First-principles data

According to r2SCAN+rVV10, SnAl$_2$Si$_3$O$_{11}$ (space group No. 1) has a heat of formation of -2.8 eV/atom. According to PET-OMAD-S (machine-learned potential), Al$_2$RhPt (space group No. 225) has a heat of formation of -1.0 eV/atom. At the PBEsol level, Sc6In2O (space group Fm-3m) shows a heat of formation of -1.0 eV/atom. At the r2SCAN+rVV10 level, NiZnYGe$_2$ (space group No. 119) (remark: doubtful: it includes the strain energy of another functional's geometry) shows a heat of formation of -0.6 eV/atom. At the r2SCAN level, V3GaC2 (space group P63/mmc) shows a heat of formation of -0.6 eV/atom. According to r2SCAN+SOC, PdSnIn2 (space group Cmmm) has a heat of formation of -0.1 eV/atom. According to PBEsol, CaGeN (space group No. 129) has a heat of formation of -0.8 eV/atom. According to r2SCAN+rVV10, BiInO$_4$ (space group No. 63) has a heat of formation of -1.1 eV/atom. At the HSE06 level, SnPb$_4$Te$_5$ (space group No. 71) shows a heat of formation of -0.4 eV/atom. At the LDA level, Ag3Tl3Te5Se (space group Cm) (remark: doubtful: it includes the strain energy of another functional's geometry) shows a heat of formation of -0.1 eV/atom. According to PBEsol, BaMgHg2Al2 (space group P-3m1) has a heat of formation of -0.3 eV/atom. At the MACE-MPA-0 (machine-learned potential) level, GaAg$_2$BaS$_4$ (space group No. 121) shows a heat of formation of -0.8 eV/atom. According to optB86b-vdW, AlMnAgTe$_3$ (space group No. 1) (remark: doubtful: it includes the strain energy of another functional's geometry) has a heat of formation of -0.2 eV/atom. According to RPA@r2SCAN, KNO2 (space group Imm2) has a heat of formation of -1.0 eV/atom. In experiments on KNO2 (orthorhombic), the formation enthalpy is -369.82 kJ/mol, or -0.95823 eV/atom (298.15 K). According to PET-OMAD-S (machine-learned potential), LaMg4Ge3 (space group P4/mmm) has a heat of formation of -0.4 eV/atom. At the MACE-MPA-0 (machine-learned potential) level, Pd$_8$Mn (space group No. 139) shows a heat of formation of -0.1 eV/atom. According to MACE-MPA-0 (machine-learned potential), Co$_6$ZrHfSc$_4$ (space group No. 139) has a heat of formation of -0.4 eV/atom. At the PBEsol level, AuAg$_2$ (space group No. 71) shows a heat of formation of 0.0 eV/atom. At the vdW-DF-cx level, Ir$_2$MoSi$_2$ (space group No. 164) shows a heat of formation of -0.3 eV/atom. At the r2SCAN level, Hg3ZnSe2Te2 (space group Amm2) shows a heat of formation of -0.3 eV/atom. At the PBEsol level, In$_5$CuZr (space group No. 123) shows a heat of formation of -0.1 eV/atom. At the HSE06 level, PbCaSSe (space group No. 160) shows a heat of formation of -1.4 eV/atom. According to PBEsol, Rh$_2$Re (space group No. 71) has a heat of formation of -0.1 eV/atom. According to RPA@r2SCAN, Ca$_2$BeO$_3$ (space group No. 44) has a heat of formation of -2.8 eV/atom.